Simulation summary

1. Al6PtSr (space group P4/mmm): r2SCAN length of lattice vector a 4.330 Å, unit cell dimension c 8.515 Å
2. CGaMo2 MAX phase, Na incorporated on the Mo sublattice, 1 in 16: r2SCAN length of lattice vector a 3.061 Å, unit cell dimension c 13.17 Å, average bond length at the dopant site (3 nearest neighbors) 2.304 Å, volume change per atom 0.670 %
3. Br2OSr2 (space group Ibam): r2SCAN length of lattice vector a 7.160 Å, lattice parameter b 12.12 Å, unit cell dimension c 6.342 Å
4. PtZn7 (space group Fm-3m): r2SCAN length of lattice vector a 7.647 Å
5. Cd5SSe4 (space group Cm), Zn incorporated on the Cd sublattice (site 1 of 5), 1 in 15: r2SCAN length of lattice vector a 14.19 Å, lattice parameter b 4.283 Å, unit cell dimension c 10.48 Å, average bond length at the dopant site (4 nearest neighbors) 2.447 Å, volume change per atom -1.648 %
6. theta-alumina (space group C2/m), Mo incorporated on the Al sublattice (6-fold site), 1 in 12: HSE06 length of lattice vector a 11.94 Å, lattice parameter b 2.950 Å, unit cell dimension c 5.646 Å, average bond length at the dopant site (6 nearest neighbors) 2.093 Å, volume change per atom 3.429 %
7. Al2Ga4P3Sb3 (space group Cm), Si incorporated on the Al sublattice (next to 4 Sb), 25% Si: r2SCAN length of lattice vector a 13.47 Å, lattice parameter b 4.154 Å, unit cell dimension c 11.49 Å, average bond length at the dopant site (4 nearest neighbors) 2.575 Å, volume change per atom -0.246 %
8. AuPd2RhSc4 (space group R-3m): r2SCAN length of lattice vector a 4.659 Å, unit cell dimension c 22.92 Å, theoretical density 8.006 g/cc, mean nearest-neighbor separation 2.780 Å, minimum distance between any two atoms 2.753 Å
9. AlNbNi2 (space group P4/mmm), Au incorporated on the Ni sublattice, 5% Au: r2SCAN length of lattice vector a 2.788 Å, unit cell dimension c 6.714 Å, average bond length at the dopant site (13 nearest neighbors) 2.738 Å, volume change per atom 1.577 %
10. In6Pt (space group P4/mmm), Fe incorporated on the Pt sublattice, 1 in 4: r2SCAN length of lattice vector a 4.565 Å, unit cell dimension c 8.196 Å, average bond length at the dopant site (8 nearest neighbors) 2.759 Å, volume change per atom -0.241 %
11. Pd7Rh (space group Fm-3m): PBEsol length of lattice vector a 7.727 Å
12. orthorhombic beryllium silicon nitride, Se incorporated on the Be sublattice, 1 in 8: HSE06 length of lattice vector a 5.053 Å, lattice parameter b 5.863 Å, unit cell dimension c 4.744 Å, average bond length at the dopant site (4 nearest neighbors) 2.161 Å, volume change per atom 6.088 %
13. AgCu2 (space group Cm), Co substituting for Cu (site 3 of 6), 1 in 24: r2SCAN length of lattice vector a 3.924 Å, lattice parameter b 3.919 Å, unit cell dimension c 15.85 Å, average bond length at the dopant site (13 nearest neighbors) 2.690 Å, volume change per atom 0.158 %
14. Ge3HfPRh6 (space group P-6m2), As incorporated on the Ge sublattice, 1 in 9: r2SCAN length of lattice vector a 7.049 Å, unit cell dimension c 3.758 Å, average bond length at the dopant site (6 nearest neighbors) 2.487 Å, volume change per atom 0.153 %
15. AcBLi2S4 (space group I-42m): HSE06 length of lattice vector a 6.333 Å, unit cell dimension c 7.493 Å, theoretical density 4.199 g/cc, mean nearest-neighbor separation 2.211 Å, minimum distance between any two atoms 1.939 Å
16. lithium niobate-type zinc metagermanate, Ni incorporated on the Zn sublattice, 1 in 8: r2SCAN length of lattice vector a 5.011 Å, unit cell dimension c 13.07 Å, average bond length at the dopant site (3 nearest neighbors) 2.026 Å, volume change per atom -0.024 %
17. AgGaZn2 (space group P4/mmm), Co incorporated on the Zn sublattice, 1 in 16: r2SCAN length of lattice vector a 3.408 Å, unit cell dimension c 5.365 Å, average bond length at the dopant site (10 nearest neighbors) 2.657 Å, volume change per atom -1.392 %
18. GeIr2Mg4Si (space group P-6m2), Sb incorporated on the Ge sublattice, 1 in 4: r2SCAN length of lattice vector a 4.259 Å, unit cell dimension c 8.748 Å, average bond length at the dopant site (3 nearest neighbors) 2.536 Å, volume change per atom 1.371 %
19. scheelite lutetium orthovanadate, Ba incorporated on the Lu sublattice, 1 in 4: r2SCAN length of lattice vector a 5.058 Å, unit cell dimension c 11.48 Å, average bond length at the dopant site (8 nearest neighbors) 2.606 Å, volume change per atom 8.142 %
20. Ag3PdSr2Zn4 (space group P-4m2): r2SCAN length of lattice vector a 4.557 Å, unit cell dimension c 10.21 Å
21. GST124 (GeSb2Te4) (space group R3m), Si incorporated on the Ge sublattice, 1 in 4: rev-vdW-DF2 length of lattice vector a 4.239 Å, average bond length at the dopant site (3 nearest neighbors) 2.748 Å, volume change per atom -0.660 %
22. Ge5Nb4Pt5 (space group C2): HSE06 length of lattice vector a 6.011 Å, lattice parameter b 7.320 Å, unit cell dimension c 7.320 Å
23. Al2In2N3Sb (space group Pm), O incorporated on the N sublattice (site 3 of 6), 1 in 12: r2SCAN length of lattice vector a 6.573 Å, lattice parameter b 3.427 Å, unit cell dimension c 11.90 Å, average bond length at the dopant site (2 nearest neighbors) 1.727 Å, volume change per atom 0.777 %
24. Al3Au2Y (space group P6/mmm), Sn incorporated on the Al sublattice, 1 in 18: r2SCAN length of lattice vector a 5.509 Å, unit cell dimension c 4.281 Å, average bond length at the dopant site (8 nearest neighbors) 2.837 Å, volume change per atom 1.354 %
25. Mg4YPt2 (space group P42/mnm), Ag substituting for Mg, 1 in 32: r2SCAN length of lattice vector a 7.940 Å, unit cell dimension c 4.437 Å, average bond length at the dopant site (9 nearest neighbors) 2.871 Å, volume change per atom -0.356 %
26. GeMnSc (space group P4/nmm), Cr incorporated on the Mn sublattice, 1 in 8: PBEsol (remark: doubtful) length of lattice vector a 3.769 Å, unit cell dimension c 6.771 Å, average bond length at the dopant site (12 nearest neighbors) 2.697 Å, volume change per atom -0.122 %
27. NiS6F2 (space group C2/m): rVV10 (remark: not the ground state) length of lattice vector a 8.408 Å, lattice parameter b 10.81 Å, unit cell dimension c 3.535 Å, theoretical density 2.989 g/cc, mean nearest-neighbor separation 2.110 Å, conventional unit-cell parameter β 91.80 deg
28. Cd2GeP4Sn (space group I-4): r2SCAN length of lattice vector a 5.845 Å, unit cell dimension c 11.23 Å, theoretical density 4.676 g/cc, mean nearest-neighbor separation 2.420 Å, minimum distance between any two atoms 2.338 Å
29. Al4CoMn3 (space group P4/mmm), Ge incorporated on the Al sublattice (12-fold site), 1 in 16: r2SCAN length of lattice vector a 2.748 Å, unit cell dimension c 13.68 Å, average bond length at the dopant site (12 nearest neighbors) 2.678 Å, volume change per atom 0.050 %
30. N8Sc7Y (space group Pmmm), Ti incorporated on the Sc sublattice (site 3 of 4), 1 in 14: r2SCAN length of lattice vector a 3.199 Å, lattice parameter b 4.541 Å, unit cell dimension c 12.83 Å, average bond length at the dopant site (6 nearest neighbors) 2.187 Å, volume change per atom -1.347 %
31. Ru2GeSn (space group P4/mmm): r2SCAN length of lattice vector a 3.092 Å, unit cell dimension c 6.306 Å, theoretical density 10.84 g/cc, mean nearest-neighbor separation 2.663 Å, minimum distance between any two atoms 2.629 Å
32. layered perovskite distrontium ruthenate, Cl incorporated on the O sublattice (next to 1 Ru), 1 in 20: r2SCAN length of lattice vector a 3.887 Å, unit cell dimension c 12.96 Å, mean separation between the doped site and its nearest neighbour (NN) 2.434 Å, volume change per atom 3.161 %